Simulation summary

AlHMe2 adsorbed on TiN(111), with a full layer of NH in the places of the next N, molecular adsorption, coverage 1.08 nm⁻²
functional: rev-vdW-DF2
remark: an idealized termination; at best metastable, as a reacted form is lower in r2SCAN+rVV10
shortest bond from adsorbate Al to surface N: 2.03 Å